crystal	symmetry	functional	result
YAl₆BN₈	P3m1	PBEsol	lowest optical-branch frequency at the BZ center (negative for an imaginary mode) -34.07 cm^-1; direction-averaged optical dielectric constant 5.400; static refractive index n(0) averaged over directions 2.324; birefringence Δn (n_e − n_o) -0.101
Zr₈NiRuGa₂	P422	HSE06	atomic volume 19.8 Å3/atom
CdMnS₂	Cm	r2SCAN	atomic volume 23.5 Å3/atom
MnIr2Al4	R-3m	PBEsol	net spin moment 0.44 μ_B/atom